r2SCAN+rVV10 predicts that Cr(CO)6 on hydroxylated α-quartz SiO2(0001) with 9.7 geminal (Q2) silanols per nm² (adsorbed as the whole molecule, 0.70 per square nanometre) has a surface preparation energy (distortion to the adsorption geometry) of 0.02 eV, a deformation energy of the adsorbate of 0.00 eV, an interaction energy (E_int) of the distorted fragments, adsorbate and surface of -0.60 eV and an Ec^nl contribution to E_ads of -0.36 eV.

r2SCAN+rVV10 predicts that O3 on a fluorinated bixbyite Y2O3(111) slab with 3.1 F in bridging sites per nm² (adsorbed as the whole molecule, 0.52 per square nanometre) (remark: the gap nearly closes, so it's sensitive to the cell and method) has a surface preparation energy (distortion to the adsorption geometry) of 0.17 eV, a deformation energy of the adsorbate of 0.12 eV, an interaction energy (E_int) of the distorted fragments, adsorbate and surface of -1.41 eV, an Ec^nl contribution to E_ads of -0.20 eV, a ΔZPE of adsorption of 0.04 eV and a highest-frequency harmonic mode of the adsorbate of 1089 cm-1.

r2SCAN+rVV10 predicts that tricarbonyl(1,3-cyclohexadiene)ruthenium adsorbed on β-Si3N4(0001) with 6.0 F and 6.0 NH per nm² (adsorbed as the whole molecule, 0.67 per square nanometre) has a surface preparation energy (distortion to the adsorption geometry) of 0.01 eV, a deformation energy of the adsorbate of 0.02 eV, an interaction energy (E_int) of the distorted fragments, adsorbate and surface of -0.70 eV and an Ec^nl contribution to E_ads of -0.46 eV.

r2SCAN+rVV10 gives Hf(NEtMe)4 adsorbed on Si(100)-(2×1), with one Cl on each dimer atom (adsorbed as the whole molecule, 0.42 per square nanometre) (remark: the gap nearly closes, so it's sensitive to the cell and method) a surface preparation energy (distortion to the adsorption geometry) of 0.00 eV, a deformation energy of the adsorbate of 0.07 eV, an interaction energy (E_int) of the distorted fragments, adsorbate and surface of -0.74 eV and an Ec^nl contribution to E_ads of -0.52 eV.

r2SCAN+rVV10 predicts that AlCl3 on a fluorinated monoclinic HfO2(001) slab with 7.6 F in bridging sites per nm² (adsorbed as the whole molecule, 0.95 per square nanometre) (remark: one of several forms of this termination; the surface is metastable, as it has a lower form) has a surface preparation energy (distortion to the adsorption geometry) of 0.78 eV, a deformation energy of the adsorbate of 0.81 eV, an interaction energy (E_int) of the distorted fragments, adsorbate and surface of -4.01 eV, an Ec^nl contribution to E_ads of -0.43 eV, a ΔZPE of adsorption of 0.04 eV and a highest-frequency harmonic mode of the adsorbate of 784 cm-1.

r2SCAN+rVV10 predicts that SiCl4/m-ZrO2(-111), hydroxylated (terminal OH: 2.3 nm⁻², bridging OH: 2.3 nm⁻², H2O: 2.3 nm⁻²) (adsorbed as the whole molecule, 0.75 per square nanometre) (remark: at best metastable, as a reacted form is lower in r2SCAN+rVV10; a bond of the surface opens) has a surface preparation energy (distortion to the adsorption geometry) of 2.71 eV, a deformation energy of the adsorbate of 4.10 eV, an interaction energy (E_int) of the distorted fragments, adsorbate and surface of -8.35 eV, an Ec^nl contribution to E_ads of -0.62 eV, a ΔZPE of adsorption of 0.03 eV and a highest-frequency harmonic mode of the adsorbate of 661 cm-1.

r2SCAN+rVV10 predicts that H2 on a-Al2O3 with 7.2 F per nm² (adsorbed as the whole molecule, 0.90 per square nanometre) (remark: one small patch, and a learned potential made the glass; the surface is metastable, as it has a lower form) has a surface preparation energy (distortion to the adsorption geometry) of 0.03 eV, a deformation energy of the adsorbate of 0.00 eV, an interaction energy (E_int) of the distorted fragments, adsorbate and surface of -0.22 eV, an Ec^nl contribution to E_ads of -0.04 eV, a ΔZPE of adsorption of 0.11 eV and a highest-frequency harmonic mode of the adsorbate of 4298 cm-1.

r2SCAN+rVV10 predicts that atomic Br adsorbed on Ru(0001), with a full layer of H in fcc hollows (coverage 0.99 per nm²) (remark: a bond of the surface opens) has a surface preparation energy (distortion to the adsorption geometry) of 0.94 eV, an interaction energy (E_int) of the distorted fragments, adsorbate and surface of -3.37 eV, an Ec^nl contribution to E_ads of -0.25 eV, a ΔZPE of adsorption of 0.02 eV and a highest-frequency harmonic mode of the adsorbate of 186 cm-1.

r2SCAN+rVV10 predicts that Hf(OtBu)4 adsorbed on TiN(111), with a full layer of O in the places of the next N (adsorbed as the whole molecule, 0.68 per square nanometre) (remark: an idealized termination; a bond of the surface opens) has a surface preparation energy (distortion to the adsorption geometry) of 1.62 eV, a deformation energy of the adsorbate of 0.83 eV, an interaction energy (E_int) of the distorted fragments, adsorbate and surface of -3.93 eV and an Ec^nl contribution to E_ads of -0.96 eV.

r2SCAN+rVV10 predicts that (2,4-dimethylpentadienyl)(ethylcyclopentadienyl)ruthenium adsorbed on bare Co(0001) (adsorbed as the whole molecule, 0.68 per square nanometre) (remark: partly dissociated, with a bond stretched by over 18%; at best metastable, as a reacted form is lower in r2SCAN+rVV10) has a surface preparation energy (distortion to the adsorption geometry) of 0.41 eV, a deformation energy of the adsorbate of 6.57 eV, an interaction energy (E_int) of the distorted fragments, adsorbate and surface of -9.04 eV and an Ec^nl contribution to E_ads of -1.34 eV.

r2SCAN+rVV10 gives HfCl4 adsorbed on Si0.5Ge0.5(100) with OH on the Si and H on the Ge of each dimer, on alternate sides of the row (adsorbed as the whole molecule, 0.82 per square nanometre) (remark: one random arrangement of the alloy) a surface preparation energy (distortion to the adsorption geometry) of 0.17 eV, a deformation energy of the adsorbate of 0.38 eV, an interaction energy (E_int) of the distorted fragments, adsorbate and surface of -1.76 eV, an Ec^nl contribution to E_ads of -0.40 eV, a ΔZPE of adsorption of 0.02 eV and a highest-frequency harmonic mode of the adsorbate of 373 cm-1.

r2SCAN+rVV10 gives GaMe3 adsorbed on bare rutile TiO2(110) (adsorbed as the whole molecule, 0.87 per square nanometre) (remark: at best metastable, as a reacted form is lower in r2SCAN+rVV10) a surface preparation energy (distortion to the adsorption geometry) of 0.26 eV, a deformation energy of the adsorbate of 0.48 eV, an interaction energy (E_int) of the distorted fragments, adsorbate and surface of -1.63 eV and an Ec^nl contribution to E_ads of -0.51 eV.

r2SCAN+rVV10 gives AsEt3 adsorbed on bare Cu(111) (adsorbed as the whole molecule, 0.67 per square nanometre) a surface preparation energy (distortion to the adsorption geometry) of 0.05 eV, a deformation energy of the adsorbate of 0.10 eV, an interaction energy (E_int) of the distorted fragments, adsorbate and surface of -1.94 eV and an Ec^nl contribution to E_ads of -0.65 eV.

r2SCAN+rVV10 gives Hf(NMe2)4 on the clean Ti(0001) surface (adsorbed as the whole molecule, 0.84 per square nanometre) (remark: may include a change of the slab's magnetic state; the slab's magnetism is unchecked; the slab's magnetism is probably much exaggerated; at best metastable, as a reacted form is lower in r2SCAN+rVV10) a surface preparation energy (distortion to the adsorption geometry) of 1.51 eV, a deformation energy of the adsorbate of 2.69 eV, an interaction energy (E_int) of the distorted fragments, adsorbate and surface of -7.31 eV and an Ec^nl contribution to E_ads of -1.05 eV.